Computed values

We ran LDA on cobaltous oxide (space group F-43m, #216) (uudd state) and found that its total magnetic moment per atom is 0.00 μ_B/atom.
We ran PBEsol on Y2CoPt3Si4 (space group P-4m2) and found that its total magnetic moment per atom is 0.07 μ_B/atom.
We ran BEEF-vdW on the Ag-Co-Ni compound AgCo₄Ni₃ (space group P3m1, #156) ((0001) in-plane biaxial strain of -2.25%) and found that its total magnetic moment per atom is 1.05 μ_B/atom.
We ran HSE06+D3 on CuAs₂O₆ (space group P-1, #2) (-1.6% uniaxial strain parallel to [010]) and found that its total magnetic moment per atom is 0.11 μ_B/atom.